ordered Sn0.2Ge0.8O in I4/mmm; MACE-MPA-0 (machine-learned potential) (remark: doubtful: it relaxed to a cell whose proportions differ from the given one's by over 8%); ΔEf: -1.03 eV atom⁻¹